Simulation summary

Within harmonic transition-state theory on RPBE//rev-vdW-DF2, BH3* → BH2* + H* on Mo(110) precovered with 8.0 O/nm² (simulation cell of 1.12 nm² in the surface plane) (remark: the layer rearranges into a higher form than its reference, and a lower one may exist) is found to have a decadic logarithm of the forward rate coefficient in s⁻¹ at 200 °C of 11.5, a decadic logarithm of the forward rate coefficient in s⁻¹ at 300 °C of 11.9 and a decadic logarithm of the forward rate coefficient in s⁻¹ at 400 °C of 12.1. Within harmonic transition-state theory on r2SCAN+rVV10//rev-vdW-DF2, the reaction Al(CH3)2* + TiBr4* → Al(CH3)2Br* + TiBr3* on Al-terminated Al3Ti(110) (remark: the same calculation in rev-vdW-DF2 missed its lab check on barriers; may include the slab's own magnetism; the program warned about an electronic state; further bonds break past the saddle) is found to have a log10 of the site-normalized forward rate constant in s⁻¹ at unit coverages, 200 °C of 8.8, a log10 of the site-normalized forward rate constant in s⁻¹ at unit coverages, 300 °C of 9.4 and a log10 of the site-normalized forward rate constant in s⁻¹ at unit coverages, 400 °C of 9.8. the reaction Ru(EtCp)2* → Ru(EtCp)* + (EtCp)* on Ru(10-11) was studied in harmonic transition-state theory on RPBE//rev-vdW-DF2 (remark: the saddle is mainly another motion than the bond's breaking; the reactant is unbound in this method, so this means little), where its decadic logarithm of the forward rate coefficient in s⁻¹ at 200 °C equals -1.1, its decadic logarithm of the forward rate coefficient in s⁻¹ at 300 °C equals 1.5 and its decadic logarithm of the forward rate coefficient in s⁻¹ at 400 °C equals 3.3. the reaction Sc(Cp)* + H* → Sc* + CpH* on Al/Sc-terminated Al3Sc(111) was studied in harmonic transition-state theory on r2SCAN+rVV10//rev-vdW-DF2 (remark: the same calculation in rev-vdW-DF2 missed its lab check on barriers; the saddle is only one stage's, and another may be higher; DFT didn't follow the whole path), where its log10 of the site-normalized forward rate constant in s⁻¹ at unit coverages, 200 °C equals -22.1, its log10 of the site-normalized forward rate constant in s⁻¹ at unit coverages, 300 °C equals -16.1, its log10 of the site-normalized forward rate constant in s⁻¹ at unit coverages, 400 °C equals -11.9 and its log₁₀(k_−1/s⁻¹), reverse step, per site with θ = 1 for each reacting adsorbate, T = 300 °C equals 5.8. the decomposition of surface-bound BHCl to surface-bound BH and chlorine adatom on Co(0001) was studied in harmonic transition-state theory on RPBE//rev-vdW-DF2, where its decadic logarithm of the forward rate coefficient in s⁻¹ at 200 °C equals 5.6, its decadic logarithm of the forward rate coefficient in s⁻¹ at 300 °C equals 6.8, its decadic logarithm of the forward rate coefficient in s⁻¹ at 400 °C equals 7.6 and its log₁₀(k_−1/s⁻¹), reverse step, per site with θ = 1 for each reacting adsorbate, T = 300 °C equals 6.6. N2H4* dissociation to NH2NH* + H* on NH/Ir(111) with 7.8 NH species/nm² (simulation cell of 1.03 nm² in the surface plane) was studied in harmonic transition-state theory on optB88-vdW//rev-vdW-DF2 (remark: the same calculation in rev-vdW-DF2 missed its lab check on clean surfaces' barriers; the layer rearranges into a higher form than its reference, and a lower one may exist), where its decadic logarithm of the forward rate coefficient in s⁻¹ at 200 °C equals 5.0, its decadic logarithm of the forward rate coefficient in s⁻¹ at 300 °C equals 6.3, its decadic logarithm of the forward rate coefficient in s⁻¹ at 400 °C equals 7.3 and its log₁₀(k_−1/s⁻¹), reverse step, per site with θ = 1 for each reacting adsorbate, T = 300 °C equals 6.2. the decomposition of surface-bound CH3N(CH2)NH2 to surface-bound CH3N(CH)NH2 and hydrogen adatom on Ni(111) was studied in harmonic transition-state theory on optB88-vdW//rev-vdW-DF2 (remark: the same calculation in rev-vdW-DF2 missed its lab check on barriers), where its decadic logarithm of the forward rate coefficient in s⁻¹ at 200 °C equals 7.1, its decadic logarithm of the forward rate coefficient in s⁻¹ at 300 °C equals 8.2, its decadic logarithm of the forward rate coefficient in s⁻¹ at 400 °C equals 8.9 and its log₁₀(k_−1/s⁻¹), reverse step, per site with θ = 1 for each reacting adsorbate, T = 300 °C equals 5.9. HN(CH3)2(ads) → N(CH3)2(ads) + H(ads) on Si-terminated TaSi2(10-12) was studied in harmonic transition-state theory on RPBE//rev-vdW-DF2, where its decadic logarithm of the forward rate coefficient in s⁻¹ at 200 °C equals 2.5, its decadic logarithm of the forward rate coefficient in s⁻¹ at 300 °C equals 4.3, its decadic logarithm of the forward rate coefficient in s⁻¹ at 400 °C equals 5.6, its log₁₀(k_−1/s⁻¹), reverse step, per site with θ = 1 for each reacting adsorbate, T = 300 °C equals 3.6 and its log10 of the reactive sticking coefficient at 300 °C equals -8.9. Within harmonic transition-state theory on r2SCAN+rVV10//rev-vdW-DF2, *Al(CH3)2ClI → *Al(CH3)ClI + *CH3 on the Al-terminated (110) facet of Al3Ta (remark: the same calculation in rev-vdW-DF2 missed its lab check on barriers; the barrier may be too low, as DFT didn't follow the whole path) is found to have a decadic logarithm of the forward rate coefficient in s⁻¹ at 200 °C of 0.8, a decadic logarithm of the forward rate coefficient in s⁻¹ at 300 °C of 2.7, a decadic logarithm of the forward rate coefficient in s⁻¹ at 400 °C of 4.0 and a log₁₀(k_−1/s⁻¹), reverse step, per site with θ = 1 for each reacting adsorbate, T = 300 °C of -1.6. Within harmonic transition-state theory on rev-vdW-DF2, the reaction NH3* → NH2* + H* on Co/Si-terminated CoSi(100) (remark: this method missed its lab check on barriers) is found to have a decadic logarithm of the forward rate coefficient in s⁻¹ at 200 °C of 1.5, a decadic logarithm of the forward rate coefficient in s⁻¹ at 300 °C of 3.4, a decadic logarithm of the forward rate coefficient in s⁻¹ at 400 °C of 4.7, a log₁₀(k_−1/s⁻¹), reverse step, per site with θ = 1 for each reacting adsorbate, T = 300 °C of 3.6 and a log10 of the reactive sticking coefficient at 300 °C of -2.5. Within harmonic transition-state theory on optB88-vdW//rev-vdW-DF2, the reaction Ti(N(CH3)2)3(Cp)* → Ti(N(CH3)2)2(Cp)* + N(CH3)2* on N/Ti-terminated TiN(100) (remark: the same calculation in rev-vdW-DF2 missed its lab check on barriers) is found to have a decadic logarithm of the forward rate coefficient in s⁻¹ at 200 °C of -0.7, a decadic logarithm of the forward rate coefficient in s⁻¹ at 300 °C of 1.2, a decadic logarithm of the forward rate coefficient in s⁻¹ at 400 °C of 2.5, a log₁₀(k_−1/s⁻¹), reverse step, per site with θ = 1 for each reacting adsorbate, T = 300 °C of -11.3 and a log10 of the reactive sticking coefficient at 300 °C of -8.6. Within harmonic transition-state theory on rev-vdW-DF2, N(CH3)2(ads) → CH3NCH2(ads) + H(ads) on Si-terminated Mo3Si(110) (remark: this method missed its lab check on barriers) is found to have a decadic logarithm of the forward rate coefficient in s⁻¹ at 200 °C of 4.1, a decadic logarithm of the forward rate coefficient in s⁻¹ at 300 °C of 5.6, a decadic logarithm of the forward rate coefficient in s⁻¹ at 400 °C of 6.6 and a log₁₀(k_−1/s⁻¹), reverse step, per site with θ = 1 for each reacting adsorbate, T = 300 °C of 8.4. Within harmonic transition-state theory on optB88-vdW//rev-vdW-DF2, the reaction Al(dmap)(CH3)* → Al(dmap)* + CH3* on Al/Ni-terminated NiAl(110) (dmap: 1-dimethylamino-2-propoxide) (remark: the same calculation in rev-vdW-DF2 missed its lab check on barriers) is found to have a decadic logarithm of the forward rate coefficient in s⁻¹ at 200 °C of 1.0, a decadic logarithm of the forward rate coefficient in s⁻¹ at 300 °C of 3.1, a decadic logarithm of the forward rate coefficient in s⁻¹ at 400 °C of 4.6 and a log₁₀(k_−1/s⁻¹), reverse step, per site with θ = 1 for each reacting adsorbate, T = 300 °C of 10.9. Within harmonic transition-state theory on r2SCAN+rVV10//rev-vdW-DF2, the dissociation of adsorbed Al(CH3CH(CH3)O)Cl into Al(CH3CH(CH3)O)* and Cl* on Al-terminated γ-TiAl(110) (remark: the same calculation in rev-vdW-DF2 missed its lab check on barriers; the slab's lower magnetic state isn't used) is found to have a decadic logarithm of the forward rate coefficient in s⁻¹ at 200 °C of 3.3, a decadic logarithm of the forward rate coefficient in s⁻¹ at 300 °C of 5.1, a decadic logarithm of the forward rate coefficient in s⁻¹ at 400 °C of 6.3 and a log₁₀(k_−1/s⁻¹), reverse step, per site with θ = 1 for each reacting adsorbate, T = 300 °C of 12.1. Within harmonic transition-state theory on RPBE//rev-vdW-DF2, the reaction SiN* → N* + Si* on Al/Co-terminated CoAl(110) is found to have a decadic logarithm of the forward rate coefficient in s⁻¹ at 200 °C of 4.6, a decadic logarithm of the forward rate coefficient in s⁻¹ at 300 °C of 6.0, a decadic logarithm of the forward rate coefficient in s⁻¹ at 400 °C of 7.0 and a log₁₀(k_−1/s⁻¹), reverse step, per site with θ = 1 for each reacting adsorbate, T = 300 °C of 5.9. Within harmonic transition-state theory on rev-vdW-DF2, BN* dissociation to B* and N* on the Rh(111) surface (remark: this method missed its lab check on barriers) is found to have a decadic logarithm of the forward rate coefficient in s⁻¹ at 200 °C of 0.8, a decadic logarithm of the forward rate coefficient in s⁻¹ at 300 °C of 2.9, a decadic logarithm of the forward rate coefficient in s⁻¹ at 400 °C of 4.4 and a log₁₀(k_−1/s⁻¹), reverse step, per site with θ = 1 for each reacting adsorbate, T = 300 °C of 1.1. Within harmonic transition-state theory on rev-vdW-DF2, H loss from (CH3)3CNH2* to give (CH3)3CNH* and H* on the Si-terminated (10-11) facet of hexagonal-phase MoSi2 (remark: this method missed its lab check on barriers) is found to have a decadic logarithm of the forward rate coefficient in s⁻¹ at 200 °C of 6.4, a decadic logarithm of the forward rate coefficient in s⁻¹ at 300 °C of 7.5, a decadic logarithm of the forward rate coefficient in s⁻¹ at 400 °C of 8.3, a log₁₀(k_−1/s⁻¹), reverse step, per site with θ = 1 for each reacting adsorbate, T = 300 °C of 1.9 and a log10 of the reactive sticking coefficient at 300 °C of -0.3. Within harmonic transition-state theory on rev-vdW-DF2, the reaction SiFCH3* → SiCH3* + F* on Si-terminated IrSi(011) (axes b < a < c) (remark: this method missed its lab check on barriers) is found to have a decadic logarithm of the forward rate coefficient in s⁻¹ at 200 °C of 7.6, a decadic logarithm of the forward rate coefficient in s⁻¹ at 300 °C of 8.5, a decadic logarithm of the forward rate coefficient in s⁻¹ at 400 °C of 9.1 and a log₁₀(k_−1/s⁻¹), reverse step, per site with θ = 1 for each reacting adsorbate, T = 300 °C of 8.3. Within harmonic transition-state theory on RPBE//rev-vdW-DF2, the reaction Cu(dmap)2* → Cu(CH3N(CH3)CH2CH(CH2)O)(dmap)* + H* on Al-terminated θ-CuAl2(001) precovered with 3.8 CH3 per nm² (1.83 nm² cell, dmap: 1-dimethylamino-2-propoxide) (remark: the surface itself rearranges; the layer rearranges into a higher form than its reference, and a lower one may exist; the search may have missed a lower arrangement of the layer; may be too fast, as any rise to the separated fragments isn't counted) is found to have a decadic logarithm of the forward rate coefficient in s⁻¹ at 200 °C of -2.4, a decadic logarithm of the forward rate coefficient in s⁻¹ at 300 °C of 0.2, a decadic logarithm of the forward rate coefficient in s⁻¹ at 400 °C of 2.1 and a base-10 logarithm of the reaction probability per incident gas molecule at 300 °C, if not blocked by the layer of -7.6. Within harmonic transition-state theory on optB88-vdW//rev-vdW-DF2, the decomposition of adsorbed SiIN(C(CH3)(NCH3))(CH3) to adsorbed SiN(C(CH3)(NCH3))(CH3) and adsorbed I over the Ni/Si-terminated (111) surface of NiSi (remark: the same calculation in rev-vdW-DF2 missed its lab check on barriers; the surface itself rearranges) is found to have a decadic logarithm of the forward rate coefficient in s⁻¹ at 200 °C of 10.0, a decadic logarithm of the forward rate coefficient in s⁻¹ at 300 °C of 10.4, a decadic logarithm of the forward rate coefficient in s⁻¹ at 400 °C of 10.7 and a log₁₀(k_−1/s⁻¹), reverse step, per site with θ = 1 for each reacting adsorbate, T = 300 °C of 3.0. Within harmonic transition-state theory on rev-vdW-DF2, the reaction AlH(CH3)2F* + RuF4* → Al(CH3)2F* + RuHF4* on Al-terminated RuAl(100) (remark: this method missed its lab check on barriers; the barrier may be too low, as DFT didn't follow the whole path; a much lower path may exist) is found to have a log10 of the site-normalized forward rate constant in s⁻¹ at unit coverages, 200 °C of -2.3, a log10 of the site-normalized forward rate constant in s⁻¹ at unit coverages, 300 °C of 0.4, a log10 of the site-normalized forward rate constant in s⁻¹ at unit coverages, 400 °C of 2.3 and a log₁₀(k_−1/s⁻¹), reverse step, per site with θ = 1 for each reacting adsorbate, T = 300 °C of 5.4. the reaction CF* → C* + F* on W(110) was studied in harmonic transition-state theory on r2SCAN+rVV10//rev-vdW-DF2 (remark: the same calculation in rev-vdW-DF2 missed its lab check on barriers), where its decadic logarithm of the forward rate coefficient in s⁻¹ at 200 °C equals 4.8, its decadic logarithm of the forward rate coefficient in s⁻¹ at 300 °C equals 6.2, its decadic logarithm of the forward rate coefficient in s⁻¹ at 400 °C equals 7.2 and its log₁₀(k_−1/s⁻¹), reverse step, per site with θ = 1 for each reacting adsorbate, T = 300 °C equals -7.0.